Calculated properties

Nb10Si6C in P-31m by DFT-r2SCAN → average linear thermal expansivity at T = 300 K 6.3 ×10⁻⁶ K⁻¹, linear thermal expansivity α averaged over the range 300–1000 K 6.9 ×10⁻⁶ K⁻¹, fully quasi-harmonic thermal expansion coefficient at 300 K 6.5 ×10⁻⁶ K⁻¹, average Gruneisen parameter at 300 K 1.65, (∂P/∂T)_V at 300 K 3.9 MPa/K, zero-point volume expansion 0.39 % of volume
Cu3Sn in P63/mmc by DFT-r2SCAN → average linear thermal expansivity at T = 300 K 19.2 ×10⁻⁶ K⁻¹, fully quasi-harmonic thermal expansion coefficient at 300 K 22.0 ×10⁻⁶ K⁻¹, electronic contribution to the thermal expansion coefficient 0.1 ×10⁻⁶ K⁻¹, average Gruneisen parameter at 300 K 2.41, (∂P/∂T)_V at 300 K 6.8 MPa/K, zero-point volume expansion 0.54 % of volume [expt.: Cu3Sn (phase not stated): linear thermal expansion coefficient = 19 10⁻⁶/K (298 K)]
BaRh2B2 in I4/mmm by DFT-r2SCAN → average linear thermal expansivity at T = 300 K 8.8 ×10⁻⁶ K⁻¹, linear thermal expansivity α averaged over the range 300–1000 K 9.7 ×10⁻⁶ K⁻¹, fully quasi-harmonic thermal expansion coefficient at 300 K 9.2 ×10⁻⁶ K⁻¹, average Gruneisen parameter at 300 K 1.20, (∂P/∂T)_V at 300 K 2.4 MPa/K, zero-point volume expansion 0.48 % of volume
Ni3PtSi4 in P21/m by DFT-r2SCAN → average linear thermal expansivity at T = 300 K 9.4 ×10⁻⁶ K⁻¹, linear thermal expansivity α averaged over the range 300–1000 K 10.3 ×10⁻⁶ K⁻¹, fully quasi-harmonic thermal expansion coefficient at 300 K 9.8 ×10⁻⁶ K⁻¹, electronic contribution to the thermal expansion coefficient 0.1 ×10⁻⁶ K⁻¹, average Gruneisen parameter at 300 K 1.73, (∂P/∂T)_V at 300 K 5.0 MPa/K